First-principles data

InMg$_{3}$ (P6$_{3}$/mmc), neutral magnesium antisite on the indium site (MgIn), 24-atom cell
functional: HISS
near-Fermi-level density of states (DOS, window half-width ≈ 0.4 eV): 0.363 states/eV per atom

Ni$_{16}$Fe$_{6}$CoMn (Cmmm)
functional: PET-OMat-S (machine-learned potential)
formation energy per atom: -0.06 eV atom⁻¹

RuTi$_{2}$ (Cmcm), (010) surface plane, 19.8 Å film
functional: r²SCAN+D3(BJ)-ATM
near-Fermi-level density of states (DOS, window half-width ≈ 0.2 eV): 0.921 states/eV per atom

Sn$_{2}$TaS$_{4}$Se$_{2}$ (C2/m), neutral native selenium interstitial (Se$_{\mathrm{i}}$), 27-atom cell, from the pure elements
functional: rVV10
E$_{f}$: 1.21 eV